DFT results

Compound & Space group & Theory & Mean Bader charge (Pb) [e] & Mean Bader charge (Ti) [e] & Mean Bader charge (P) [e] & Mean Bader charge (O) [e] \\
\hline
O8 P2 Pb1 Ti1 & No. 15 & r²SCAN & 1.57 & 2.45 & 3.89 & -1.48 \\